Simulation summary

Formula, Space group, Case, Functional, Remark, Enthalpy of formation [eV/atom], lab value
orthorhombic BaCu(PO₄)F, P2₁2₁2₁, -, r2SCAN meta-GGA, -, -2.58, -
Cd₀.₇₅Pb₀.₂₅S, P6₃mc, substitutionally disordered alloy, r2SCAN+rVV10, "The cell didn't keep the structure that is given, since its atoms moved up to 1.5 Å from their sites, so its values are those of a distorted form", -0.68, -
A-type Y₂O₃, P3̄m1, -, r2SCAN meta-GGA, -, -3.82, Y2O3 (Ia-3): formation enthalpy = -1907 kJ/mol (298 K)
Mg₀.₅Zn₀.₅WO₄, P2/c, substitutionally disordered alloy, r2SCAN meta-GGA, -, -2.40, -
orthorhombic CuMnO₃F, Imma, -, r2SCAN meta-GGA, -, -1.49, -
monoclinic Sr₂MgTeO₆, C2/m, -, r2SCAN meta-GGA, -, -2.55, -
Cu₂.₆₆₇Ag₀.₃₃₃PSe₄, Pmn2₁, substitutionally disordered alloy, r2SCAN meta-GGA, -, -0.19, -
Cu₂Cd₀.₉Zn₀.₁GeTe₄, I4̄2m, substitutionally disordered alloy, r2SCAN+rVV10, -, -0.20, -
CrTaS4, P2/m, -, r2SCAN+rVV10, -, -1.07, -
CaSn₀.₆₂₅Zr₀.₃₇₅O₃, Pnma, substitutionally disordered alloy, r2SCAN meta-GGA, -, -2.91, -
CdTeSe (Se content 88.6%), F4̄3m, substitutionally disordered alloy, r2SCAN+rVV10, -, -0.70, -
Co2NiIrAl4, R-3m, -, r2SCAN meta-GGA, -, -0.71, -
Mo₀.₉₇₄Si₀.₀₂₆S₂, R3m, substitutionally disordered alloy, r2SCAN+rVV10, "The semilocal gap was 0.09 eV narrower at other k-points than at the end members' valleys, so the gap is too wide by about that", -0.95, -
Ti₀.₆₂₅V₀.₃₇₅O₂, Pbca, substitutionally disordered alloy, r2SCAN meta-GGA, -, -3.05, -
α-SnO, P4/nmm, -, r2SCAN+rVV10, -, -1.43, "formation enthalpy = -286.2 kJ/mol, or -1.483 eV/atom (298 K)"
tetragonal strontium aluminum oxide (Sr₃Al₂O₆), I4/mmm, -, r2SCAN meta-GGA, -, -3.17, "Sr3Al2O6 (Pa-3): formation enthalpy = -3544.7 kJ/mol, or -3.3398 eV/atom (298 K)"
triclinic Fr₂Zn₅(HPO₄)₆·4H₂O, P1̄, -, r2SCAN meta-GGA, -, -1.80, -
As₂Te₁.₅Se₁.₅, C2/m, substitutionally disordered alloy, r2SCAN+rVV10, -, -0.06, -
Fe₀.₅Ni₀.₅Si, P2₁3, substitutionally disordered alloy, r2SCAN meta-GGA, -, -0.38, -
rhombohedral magnesium iridium oxide (Mg₃IrO₆), R3̄, -, r2SCAN meta-GGA, -, -2.07, -
cubic intermetallic CrGa₄, Im3̄m, -, r2SCAN meta-GGA, -, -0.10, -
half-Heusler MnNiSb, F-43m, -, r2SCAN meta-GGA, -, -0.38, -
PbTe0.743S0.257, Fm-3m, random alloy, r2SCAN+rVV10, -, -0.51, -
V₅S₂Se₂, I4/m, substitutionally disordered alloy, r2SCAN meta-GGA, "The cell didn't keep the structure that is given, since the atoms of one kind of site moved 0.16 Å together, so its values are those of a distorted form", -0.96, -
orthorhombic intermetallic CeNiSn, Pnma, -, r2SCAN meta-GGA, -, -0.63, -
Ba₃Ta₂.₅Nb₂.₅O₁₅, P4/mbm, substitutionally disordered alloy, r2SCAN meta-GGA, -, -3.20, -
orthorhombic YF3, Pnma, -, r2SCAN meta-GGA, -, -4.49, formation enthalpy = -1770.8 kJ/mol
monoclinic intermetallic Ca₂RhIn, Cm, -, r2SCAN+rVV10, -, -0.36, -
cubic Ag₄(SO₄)Te, P2₁3, -, r2SCAN meta-GGA, -, -0.75, -
Ti1.5Cr0.5AlC, P63/mmc, random alloy, r2SCAN meta-GGA, -, -0.61, -
ZnSn₀.₅Si₀.₅P₂, I4̄2d, substitutionally disordered alloy, r2SCAN meta-GGA, -, -0.32, -
monoclinic C₅H₃Br₂HgI₂N, C2/c, -, r2SCAN+rVV10, -, -0.01, -